DFT results

[GGA-PBE] GeTiO₄ (space group Cmmm, orthorhombic): volume = 10.3 Å³ per atom
[GGA-PBEsol] HfVSe4, sheet, +0.5% uniaxial strain along a shortest lattice vector: net magnetic moment μ = 0.19 μ_B/atom
[GGA-PBEsol] TiMoC₂ (space group R-3m, rhombohedral), at the lattice parameters of VMoC₂: density of electronic states g(E) within roughly 0.2 eV on either side of the Fermi level = 0.308 states/eV per atom, Fermi-surface average of v_F = 5.702 10⁵ m/s
[PBE+D3(BJ)] PbSnP2 (space group R3m), +4.5% biaxial strain in the (0001) plane: volume = 32.5 Å³ per atom
[r²SCAN] HfZr₂SnO₈ (space group Pmm2, orthorhombic) (remark: doubtful: it includes the strain energy of another functional's geometry): formation energy from the elements = -3.21 eV/atom
[DFT-LDA] ordered Mg₀.₇₅Cd₀.₂₅O (space group P2/m, monoclinic): effective mass of electrons = 0.25 m_0
[rigid-ion Morse (force field)] cuprite (Cu₂O), -1.2% (001) biaxial strain (remark: without LO-TO splitting): top zone-centre optical mode = 716 cm-1 [observed: unstrained Cu2O (Pn-3m): highest zone-centre phonon = 79 meV (Γ4- (Γ15-) mode)]
[RPBE] Sn2GeSe3 (space group P-3m1), +4.5% shear strain between [11-20] and [0001]: energy relative to the unstrained structure = 7.394 meV per atom, shearing stress (τ) = 1.871 GPa
[GGA-PBEsol] IrPt₃Si₄ (space group Pm, monoclinic): density of electronic states g(E) within roughly 0.2 eV on either side of the Fermi level = 0.226 states/eV per atom
[MACE-MPA-0 (machine-learned potential)] Hf3NbO8 (space group Cmmm): lowest zone-center optical phonon frequency (negative if imaginary) = -181.7 cm-1
[PET-OMAD-S (machine-learned potential)] thortveitite (Sc₂Si₂O₇) (space group C2/m, monoclinic), +1% (001) biaxial strain: energy relative to the unstrained structure = 1.556 meV per atom, average in-plane stress (tensile positive) = 2.162 GPa
[GFN1-xTB (tight binding)] ordered W₀.₅Mo₀.₅Se₀.₂₅S₁.₇₅ (space group Cm, monoclinic), +1% (100) biaxial strain: energy relative to the unstrained structure = 2.226 meV per atom, average in-plane stress (tensile positive) = 2.002 GPa